| Formula | Symmetry | System | Functional | Result |
|---|---|---|---|---|
| PbInScCl6 | P312 | +0.5% strain applied along the [0001] axis | hybrid DFT (HSE06) | lattice constant a 7.120 Å; lattice constant c 6.799 Å; density 3.225 g/cm³; mean distance to the nearest neighbour 2.632 Å; shortest distance from Sc to its first shell of neighbours 2.505 Å; longest distance from Sc to its first shell of neighbours 2.505 Å |
| Al2PtCo | P2_1 | +0.75% strain applied along the [100] axis | DFT (PBEsol) | volume 13 Å³ per atom |